When TiCo₂Al₂ (space group No. 139) is calculated with LDA, the DOS within ~0.2 eV of EF is 0.790 states/eV per atom, the spin polarisation near the Fermi level is -16.85 % and the maximum spin magnetic moment on a single atom is 1.271 μ_B. We ran LDA on Pt₂InZn (space group No. 47) and found that its DOS within ~0.2 eV of EF is 0.243 states/eV per atom. We ran HSE06 on FrNiH (space group No. 63) (same cell size and shape as FrPdH) and found that its lowest zone-centre optic mode frequency (negative when imaginary) is 19.45 1/cm. When Hf₂TiCoV₄Ge₄ (space group No. 38) (under an applied pressure of 5 GPa) is calculated with PBEsol, the lowest zone-centre optic mode frequency (negative when imaginary) is -60.15 1/cm. When HfNb₂TaC₄ (space group No. 10) is calculated with r2SCAN+SOC, the DOS within ~0.2 eV of EF is 0.326 states/eV per atom. We ran MS1 on KLiRbIrH₆ (space group No. 216) and found that its computed band-gap energy is 3.91 eV. We ran PET-OMat-S (machine-learned potential) on Ca₂CdP₂ (space group No. 156) and found that its Hill shear modulus is 26.89 GPa, its polycrystalline Young's modulus (Hill) is 67.85 GPa, its C11 is 88.60 GPa, its C12 is 34.02 GPa, its C13 is 34.08 GPa and its C33 is 55.93 GPa. When CaAg₂ (space group No. 74) (biaxially strained by +3% in the (010) plane, cell otherwise fixed) is calculated with PBEsol, the lowest zone-centre optic mode frequency (negative when imaginary) is 56.52 1/cm. As measured, Ca3Al2O6 (phase not stated) at ambient pressure has a refractive index of 1.71 (at 589 nm, cubic). When Ca₃Al₂O₆ (space group No. 139) (under an applied pressure of 6 GPa) is calculated with PBEsol, the lowest zone-centre optic mode frequency (negative when imaginary) is 131.1 1/cm, the average electronic part of the relative permittivity is 3.691, the mean long-wavelength refractive index is 1.921 and the birefringence (ne − no) is 0.037. When AlB3N4 (space group P-43m) (-1% uniaxial strain along [110]) is calculated with r2SCAN, the atomic volume is 6.9 A^3/atom. When Ag₂PdSn (space group No. 123) is calculated with PET-OMAD-S (machine-learned potential), the bulk modulus B0 is 115 GPa. We ran HSE06 on SrSbBiO6 (space group P312) (+3% uniaxial strain along [11-20]) and found that its computed band-gap energy is 3.13 eV. We ran PET-OMat-S (machine-learned potential) on Mg₂CdHgSe₄ (space group No. 121) and found that its C44 is 22.11 GPa, its ν (Hill average) is 0.343, its polycrystalline longitudinal sound velocity is 3.616 km/s, its S-wave velocity of the polycrystalline material is 1.766 km/s and its Debye temperature (elastic) is 193.1 K. When In₂AlP₂As (space group No. 156) (ε_biax = +0.5% in the (0001) plane) is calculated with PBEsol, the computed minimum direct energy gap is 0.913 eV. When ZrTiHf₂O₈ (space group No. 71) is calculated with HSE06, the computed band-gap energy is 4.19 eV. When Al₂BPAs₂ (space group No. 156) is calculated with MACE-MPA-0 (machine-learned potential), the Hill shear modulus is 26.88 GPa, the polycrystalline Young's modulus (Hill) is 72.95 GPa, the C11 is 106.4 GPa, the C12 is 66.89 GPa, the C13 is 64.01 GPa and the C33 is 178.1 GPa. When Au₂AgZn (space group No. 123) (under an applied pressure of 6 GPa) is calculated with r2SCAN+SOC, the atomic volume is 15.7 A^3/atom. We ran PET-OMat-S (machine-learned potential) on Sn₃Pb₃S₂Se₄ (space group No. 5) and found that its atomic volume is 28.1 A^3/atom. When Sn₃TeSe₅ (space group No. 146) (same cell size and shape as Pt₃TeSe₅) is calculated with MGGAC, the DOS within ~0.2 eV of EF is 0.094 states/eV per atom. When CaZnAl (space group C2/m) is calculated with PBEsol, the bulk modulus B0 is 54 GPa. We ran LDA on epsilon-TaN (space group No. 189) and found that its DOS within ~0.2 eV of EF is 0.102 states/eV per atom. When HfZrSi2As2 (space group P4mm) is calculated with r2SCAN, the atomic volume is 17.9 A^3/atom. We ran rVV10 on gamma-N (under an applied pressure of 1 GPa) (remark: doubtful: two programs disagree under rVV10) and found that its atomic volume is 17.0 A^3/atom. When In₄N₂PSb (space group No. 156) (ε_biax = -3% in the (0001) plane) is calculated with PBEsol, the avg. in-plane stress (+ = tension) is -2.973 GPa. In experiments on unstrained SrHfO3 (Pnma), the static permittivity is 31 (ceramic, at 1 MHz). When SrHfO₃ (space group No. 63) (ε_biax = +1.5% in the (010) plane) is calculated with r2SCAN, the total (electronic + ionic) dielectric constant is 45.9. When Ti₂MoNi (space group No. 123) is calculated with r2SCAN, the lowest zone-centre optic mode frequency (negative when imaginary) is 108.4 1/cm. When Cu₂GaAlOSe₃ (space group No. 1) is calculated with SevenNet-0 (machine-learned potential), the ΔEf is -0.75 eV/atom. When SnPbGe₇Si (space group No. 8) is calculated with r2SCAN+SOC, the ΔEf is 0.09 eV/atom. We ran HISS on LaLuCu₂O₂Te₂ (space group No. 99) and found that its computed band-gap energy is 2.23 eV. We ran HSE06 on Ag₂TlPO₄ (space group No. 121) (same cell size and shape as Na₂TlPO₄) (remark: without LO-TO splitting) and found that its ω_max(Γ) is 996 1/cm. We ran PBEsol on Sn₂Ge₃C₅Si₂ (space group No. 1) and found that its atomic volume is 14.5 A^3/atom. We ran PBEsol on Ti₄P₅ (space group No. 87) (remark: without LO-TO splitting) and found that its ω_max(Γ) is 384 1/cm.